DFT (LDA) run on Co2NiSi6 [P-3m1, trigonal], Sb on the Si site (SbSi) (next to 1 Co and 3 Ni), 1-in-24 replacement finished: density of states within about 0.4 eV of the Fermi level = 0.228 states/eV per atom
DFT-r2SCAN run on Al2PtTh [Cmcm, orthorhombic] finished: density of states within about 0.4 eV of the Fermi level = 0.556 states/eV per atom, highest zone-centre vibration of the computed cell = 348.9 cm⁻¹
WC run on sodium iron arsenide (NaFeAs) [P4/nmm, tetragonal], W on the Na site (WNa), 1-in-8 replacement finished: density of states within about 0.4 eV of the Fermi level = 0.732 states/eV per atom, net spin moment of the cell = 0.000 μB, largest spin moment on one atom = 2.159 μB
DFT-PBEsol run on In3Sn [I4/mmm, tetragonal] (remark: doubtful) finished: density of states within about 0.4 eV of the Fermi level = 0.448 states/eV per atom
DFT-r2SCAN run on Al12MoNb2Ta [Pmmm, orthorhombic], Ge on the Al site (GeAl) (site 6 of 6), 8.33% Ge doping finished: density of states within about 0.4 eV of the Fermi level = 0.366 states/eV per atom
DFT-PBE run on MgPt2In3 [R3m], neutral Mg vacancy, 24-atom cell finished: density of states within about 0.4 eV of the Fermi level = 0.419 states/eV per atom
DFT-PBE run on Fe6PdPt [P4/mmm, tetragonal], Ru on the Fe site (RuFe) (next to 8 Fe and 4 Pt), 8.33% Ru doping finished: density of states within about 0.4 eV of the Fermi level = 1.069 states/eV per atom, spin polarisation near the Fermi level = -38.07 %, net spin moment of the cell = 30.41 μB, largest spin moment on one atom = 2.782 μB
DFT-PBE run on Be4ReGa [F-43m], neutral H interstitial, 24-atom cell finished: density of states within about 0.4 eV of the Fermi level = 0.449 states/eV per atom